Simulation summary

aqueous cleavage of the Si-O bond of SiF3-OAl(OH)3⁻ (a cluster model of a silicate of Al) by HF with H3O⁺, 3 further explicit waters, etchant at 1 mol/L, its parts already together, associative path / ωB97M-V/C-PCM//B3LYP-D4 (remark: this method missed its lab check; in ωB97M-V/SMD it lies below a neighboring minimum, so is no barrier from that side; includes the metal's uptake of water; the metal may hold too few waters; forms with a further bridge, which can be much lower, were left out) / Gibbs energy of the fourth transition state relative to the separated reactants (H transfer, 25 °C) -64.9 kJ/mol
the aqueous cleavage of the Si-O bond of Si(OH)2F-OH by water, 3 further explicit waters, in pure water, associative path / LC-ωPBE-D3(BJ)/SMD//B3LYP-D4 (remark: this method missed its lab check) / Gibbs energy of the fourth transition state relative to the separated reactants (Si-O breaks, 25 °C) 38.4 kJ/mol / Gibbs energy of the product complex relative to the separated reactants (25 °C) 6.6 kJ/mol
Si–Si bond rupture in aqueous medium with NH₂O⁻ as the etching species (silicon represented by the cluster SiF₃–SiH₃), 3 further explicit waters, etchant at 1 mol/L, associative path / PBE0-D3(BJ)/SMD//B3LYP-D4 (remark: this method missed its lab check) / Gibbs energy of the fourth transition state relative to the separated reactants (Si-O forms, 25 °C) -37.2 kJ/mol / Gibbs energy of the fourth intermediate relative to the separated reactants (adduct, 25 °C) -52.2 kJ/mol / Gibbs energy of the fifth transition state relative to the separated reactants (Si-Si breaks, 25 °C) -26.5 kJ/mol / Gibbs energy of the fifth intermediate relative to the separated reactants (with the bond broken and a new group on the center, 25 °C) -51.5 kJ/mol / Gibbs energy of the sixth transition state relative to the separated reactants (H transfer, 25 °C) -52.3 kJ/mol / Gibbs energy of the product complex relative to the separated reactants (25 °C) -151.0 kJ/mol
the aqueous cleavage of the V-O bond of VO(OH)2-OVO(OH)2 (a cluster model of V2O5) by HF2⁻, 3 further explicit waters, etchant at 1 mol/L, a path on which the metal first binds the new group / r2SCAN-D4/SMD//B3LYP-D4 (remark: this method missed its lab check; includes the metal's uptake of water; the metal may hold too few waters; forms with a further bridge, which can be much lower, were left out) / Gibbs energy of the fourth transition state relative to the separated reactants (V-O breaks, 25 °C) 2.8 kJ/mol / Gibbs energy of the product complex relative to the separated reactants (25 °C) -17.3 kJ/mol